Q: What does r2SCAN give for ZnSe (F-43m) with Li on 3.12% of the Zn sites (6.9×10²⁰ cm⁻³) (periodic array of neutral dopants, at the undoped r2SCAN lattice) (remark: not checked against measurements)?
A: The direction-averaged linear strain of the lattice at zero stress is -0.026 %, the linear lattice dilation per unit dopant density is -0.38 Å³ and the computed lattice-strain contribution to the doping-induced band gap change is 0.003 eV.

Q: What does r2SCAN give for Zn-doped InAlP2 (P-4m2, 6.25% of Al sites substituted, 6.8×10²⁰ cm⁻³) (chemically ordered alloy, periodic neutral impurities, r2SCAN lattice of the undoped host) (remark: not checked against measurements)?
A: The direction-averaged linear strain of the lattice at zero stress is -0.012 %, the (c − c₀)/c₀ expected on cell optimisation is 0.131 %, the fractional change in lattice spacing normal to c if the supercell were relaxed is -0.084 %, the linear lattice dilation per unit dopant density is -0.18 Å³ and the computed lattice-strain contribution to the doping-induced band gap change is -0.008 eV.

Task: estimate the r2SCAN result for Zn2SnO4 (P4122) with Ti on 6.25% of the Zn sites (1.5×10²¹ cm⁻³) (periodic array of neutral dopants, site beside 6 O, at the undoped r2SCAN lattice, site symmetry 2) (remark: not checked against measurements).
Answer: direction-averaged linear strain of the lattice at zero stress 0.340 %, (c − c₀)/c₀ expected on cell optimisation 0.224 %, fractional change in lattice spacing normal to c if the supercell were relaxed 0.398 %, linear lattice dilation per unit dopant density 2.21 Å³ and computed lattice-strain contribution to the doping-induced band gap change -0.039 eV

Task: estimate the r2SCAN result for V-substituted 4H-SiC (P63mc, 6.25% of Si atoms replaced, dopant density 3.0×10²¹ cm⁻³) (periodic array of neutral dopants, site beside 4 C (quasi-cubic), at the undoped r2SCAN lattice) (remark: not checked against measurements).
Answer: direction-averaged linear strain of the lattice at zero stress 0.387 %, (c − c₀)/c₀ expected on cell optimisation 0.336 %, fractional change in lattice spacing normal to c if the supercell were relaxed 0.412 %, linear lattice dilation per unit dopant density 1.28 Å³ and computed lattice-strain contribution to the doping-induced band gap change 0.005 eV

Task: estimate the r2SCAN result for ZnO (P63mc) with Mn on 6.25% of the Zn sites (2.6×10²¹ cm⁻³) (periodic array of neutral dopants, at the undoped r2SCAN lattice) (remark: not checked against measurements).
Answer: direction-averaged linear strain of the lattice at zero stress 0.242 %, (c − c₀)/c₀ expected on cell optimisation 0.262 %, fractional change in lattice spacing normal to c if the supercell were relaxed 0.231 %, linear lattice dilation per unit dopant density 0.91 Å³ and computed lattice-strain contribution to the doping-induced band gap change -0.011 eV

Q: What does r2SCAN+rVV10 give for arsenic-doped 2H-MoS2 (P63/mmc) at a doping level of 5.8×10²⁰ atoms/cm³ (1.56% S-site substitution) (layered bulk crystal, periodically repeated neutral dopants, lattice parameters fixed at the undoped r2SCAN+rVV10 values) (remark: not checked against measurements)?
A: The direction-averaged linear strain of the lattice at zero stress is -0.081 %, the (c − c₀)/c₀ expected on cell optimisation is -0.613 %, the fractional change in lattice spacing normal to c if the supercell were relaxed is 0.185 %, the linear lattice dilation per unit dopant density is -1.41 Å³ and the computed lattice-strain contribution to the doping-induced band gap change is -0.036 eV.

Task: estimate the r2SCAN result for tin-doped cubic-phase SrTiO3 (Pm-3m) (Sn on 3.7% of Ti sites, 6.2×10²⁰ Sn atoms per cm³) (neutral dopants in a periodic supercell, undoped r2SCAN lattice parameters) (remark: not checked against measurements; forms that distort the whole host were lower).
Answer: direction-averaged linear strain of the lattice at zero stress 0.150 %, linear lattice dilation per unit dopant density 2.42 Å³ and computed lattice-strain contribution to the doping-induced band gap change -0.010 eV

Task: estimate the r2SCAN result for 3C-SiC:Ti (F-43m, 1.56% of Si sites, [Ti] = 7.6×10²⁰ cm⁻³) (neutral dopants in a periodic supercell, undoped r2SCAN lattice parameters) (remark: not checked against measurements).
Answer: direction-averaged linear strain of the lattice at zero stress 0.137 %, linear lattice dilation per unit dopant density 1.82 Å³ and computed lattice-strain contribution to the doping-induced band gap change 0.003 eV